First-principles data

DLPNO-CCSD(T)/CBS//B3LYP-D4 plus ωB97M-V/SMD solvation run on Si-F bond cleavage in Si(SiH₃)₃-F (cluster model of halogen-etched Si) by aqueous OH⁻, no further explicit waters, etchant at 1 mol/L, associative path (remark: this method missed its lab check; the change with temperature is unreliable; with so few waters the separated reactants lie too high, so the etchant seems too reactive) finished: base-10 logarithm of the per-bond Eyring rate in s⁻¹ at 80 °C and an etchant concentration of 1 mol L⁻¹ = 8.0
PW6B95-D3(BJ)//ωB97X-D3(BJ) run on gas-phase ligand exchange between InF₃ and AlCl₃ to form InClF₂ and AlCl₂F (remark: not checked against measurements) finished: 298 K reaction enthalpy = -85.8 kJ mol⁻¹
r²SCAN run on monoclinic HfO2 (P21/c), C migration by the vacancy mechanism, path: the lowest for long-range travel along one line, on O's site, paired with a vacancy of O, charge 0 (remark: not checked against measurements) finished: migration barrier Em = 2.79 eV, volume of migration, defined as +∂Em/∂p = 12.0 Å³, rate of change of the diffusion barrier with equibiaxial tensile strain in the (001) plane = 58 meV/%, strain sensitivity of the diffusion (migration) barrier, ∂Em/∂ε, uniaxial stress along [100], tension positive = -210 meV/%
B2GP-PLYP-D3(BJ)//ωB97X-D3(BJ) run on gas-phase dissociative electron attachment e⁻ + BCl(OiPr) → B(OiPr) + Cl⁻ (remark: not checked against measurements) finished: thermochemical reaction threshold ΔE(0 K) = -0.34 eV
transition-state theory on r²SCAN+rVV10 run on Nb_1 on Mo(110) (remark: this method missed its lab check on barriers) finished: k_hop per path along the easiest direction (T = 25 °C) = 37000 s⁻¹, k_hop per path along the easiest direction (T = 100 °C) = 1.3e+06 s⁻¹, k_hop per path along the easiest direction (T = 250 °C) = 7.2e+07 s⁻¹, k_hop per path along the easiest direction (T = 400 °C) = 6.8e+08 s⁻¹
GGA-PBEsol run on wz-Al₀.₇₅Sc₀.₂₅N with a cation-site La concentration of 8.33%, film orientation (0001), +3% biaxial strain, Al₃₂Sc₁₂La₄N₄₈ simulation cell, one quasi-random structure (remark: not checked against measurements) finished: cell parameter a = 3.396 Å, c-axis length = 4.886 Å
B2GP-PLYP-D3(BJ)//ωB97X-D3(BJ) run on gas-phase dissociative electron attachment e⁻ + ScCp → Sc + Cp⁻ (remark: not checked against measurements) finished: thermochemical reaction threshold ΔE(0 K) = 1.70 eV
PBE0-D3(BJ)//ωB97X-D3(BJ) run on vapor-phase dissociation of [LiCl]2 to two LiCl molecules (remark: not checked against measurements) finished: bond dissociation energy (BDE) at 0 K = 2.19 eV
HSE06 ΔSCF on r²SCAN geometries run on amorphous In-Ga-Zn oxide (In:Ga:Zn = 1:3:2), O atom (neighbours Ga at 1.80 Å (which has 4 O), Ga at 1.83 Å (4 O), Ga at 2.01 Å (5 O); 2.87 Å from the defect) at an O vacancy holding two H (charge 0; as two H on metals; the missing O was bonded to 2 Ga and 1 Zn; nearest metals Ga at 1.9 Å, Ga at 2.0 Å, Zn at 2.2 Å, Ga at 3.1 Å and Ga at 3.2 Å) (remark: not checked against measurements; a learned potential made the glass) finished: ΔBE(O 1s) relative to the O mean in the defect-free film = -0.29 eV
r²SCAN run on P21/c monoclinic phase of HfO₂ with Be dopants at 3.12% of cation sites and charge-neutralizing O vacancies at 1.56% of sites, Hf₃₁BeO₆₃ SQS supercell, one configuration, matched to the polar phase's (111) plane at 0% biaxial strain, own lowest-energy orientation (remark: not checked against measurements; the monoclinic phase is strongly distorted) finished: calculated band gap (counting any defect levels) = 4.60 eV
r²SCAN run on As substituting for Si at the coincidence interface of C54 TiSi2(001) with Ta-terminated WC-type TaN(0001), one solute atom per 1.38 nm², matched at 7:19 surface cells, rotated by 4.2°, TaN strained by -1.2% and -1.8%, with a the shortest axis and c the longest (remark: not checked against measurements; an idealized interface, with no sites tried inside the TaN; the host has moments that may be an artifact) finished: minimum segregation energy over all sites, relative to a substitutional site in bulk TiSi₂ (negative if bound) = -0.40 eV
PBEsol on r²SCAN geometries run on carbon (Fd3̄m), 1/6[112̄](111) slip, glide set, ε∥ = +2% (biaxial, in the slip plane, tension positive) (remark: not checked against measurements) finished: γus (normal relaxation only) = 5013 mJ/m², generalised stacking fault energy at complete slip, with relaxation restricted to the normal direction = 362 mJ/m²
r²SCAN-D4//ωB97X-D3(BJ) run on electron-attachment-induced fragmentation of vapor-phase ZrCl(OH)₂ into Zr(OH)₂⁻ and neutral Cl (remark: not checked against measurements) finished: thermochemical reaction threshold ΔE(0 K) = 5.05 eV
r²SCAN-D4//ωB97X-D3(BJ) run on electron-impact dissociative attachment of GaH₂(NH₂) gas forming GaH(NH₂) and H⁻ (remark: not checked against measurements) finished: thermochemical reaction threshold ΔE(0 K) = 2.69 eV
B2GP-PLYP-D3(BJ)//ωB97X-D3(BJ) run on e + FeBr(CO)₄ → CO + FeBr(CO)₃+ + 2e (dissociative ionization, gas phase) (remark: not checked against measurements) finished: thermochemical reaction threshold ΔE(0 K) = 9.69 eV
binary-encounter-Bethe (BEB) theory on Hartree-Fock orbitals with an ωB97M-V threshold run on gaseous Hf(NH2)2(NMe2)2, name: diamidobis(dimethylamido)hafnium (remark: not checked against measurements; Hartree-Fock's electronic state may differ from DFT's) finished: total electron impact ionisation cross-section at 8 eV = 0.0335 Å², total electron impact ionisation cross-section at 10 eV = 0.560 Å², total electron impact ionisation cross-section at 12 eV = 1.63 Å², total electron impact ionisation cross-section at 15 eV = 3.85 Å², total electron impact ionisation cross-section at 20 eV = 9.04 Å², total electron impact ionisation cross-section at 30 eV = 16.8 Å²